Ag3Ge5P6(100) slab (space group I-43m); r2SCAN; surface energy: 0.91 J m-2
Sc2CSe (space group Fd-3m); r2SCAN; volume per atom: 16.3 Å3/atom
CsAgTe (space group Pmma); r2SCAN; bulk elastic modulus: 13 GPa
CaGe38TcTe8Se32 (space group P1); r2SCAN; ρ: 5.23 g/cm3; decomposition energy ΔEd (compound minus competing phases): 105 meV atom⁻¹; atomisation energy per atom: 3.35 eV atom⁻¹; total DOS at the Fermi energy: 0.00 per eV per atom